Task: estimate the DFT-r2SCAN result for AuCr2Ni [P4/mmm, no. 123] (+2.4% uniaxial deformation along [110]).
Answer: density of electronic states g(E) within roughly 0.4 eV on either side of the Fermi level 1.155 states/eV per atom, max. atomic spin moment m_s 3.458 μB, strain energy E_s 3.082 meV/atom and stress along the uniaxial loading direction (positive for tension) 3.249 GPa

Task: estimate the SevenNet-0 (machine-learned potential) result for Hf3Mn2Pd [P4/mmm] (+1% biaxial strain in the (110) plane).
Answer: atomic volume 16.7 Å³ per atom

Q: What does r²SCAN+D3(BJ) give for GePd2S6 [C2/m, no. 12]?
A: The formation energy from the elements is -0.36 eV atom⁻¹.

Q: What does HSE12 give for ordered ScTe0.5S0.5 [P4/mmm, no. 123]?
A: The calculated energy band gap is 0.00 eV.

Q: What does PET-OMat-S (machine-learned potential) give for AuSn3Sr [I4mm, no. 107]?
A: The Voigt–Reuss–Hill shear modulus is 3.14 GPa, the Hill-averaged Young's modulus is 9.22 GPa, the elastic constant C11 is 54.17 GPa, the elastic constant C12 is 51.89 GPa, the elastic constant C13 is 44.26 GPa and the elastic constant C33 is 65.78 GPa.

Task: estimate the DFT-PBEsol result for L10 AuCu [P4/mmm] (-0.8% uniaxial strain along [110]) (remark: doubtful).
Answer: Fermi velocity averaged over the Fermi surface 9.401 10⁵ m/s

Task: estimate the DFT-r2SCAN result for CuGe3Sr [I4mm, no. 107] (remark: without LO-TO splitting).
Answer: maximum zone-center phonon frequency (no LO-TO splitting) 219 cm-1

Task: estimate the DFT-r2SCAN result for NaAu5Zn [I-4m2].
Answer: atomic volume 18.4 Å³ per atom

Q: What does r²SCAN+D3(BJ) give for Hf2Se5S [Pm]?
A: The average nearest-neighbor distance at the 8-coordinate Hf site is 2.731 Å.

Q: What does HSE06+BSE give for C2H6Zn [P21/c]?
A: The ground-state direct-exciton binding energy is 1.397 eV, the lowest dipole-allowed exciton energy is 4.691 eV and the refractive index at 589 nm including excitonic effects is 1.895.

Q: What does optB88-vdW give for CaCd3O4 [Cmmm, no. 65] ((001) plane strained biaxially by -0.5%)?
A: The calculated lowest direct band-gap energy E_dir is 0.225 eV.

Q: What does DFT-PBEsol give for Zr2FeRh [Fm-3m]?
A: The net spin moment is 0.21 μB/atom.